r2SCAN gives Ca4Sc3N5 (Immm) a total magnetic moment per atom of 0.00 μ_B/atom.